Computed values

HfZrPtSe3STe2 [Cm] | rVV10 (remark: doubtful: the cell and its end members may not have kept one structure) | energy of mixing from Hf2PtSe3STe2 and Zr2PtSe3STe2 in the Cm structure -2.241 meV/atom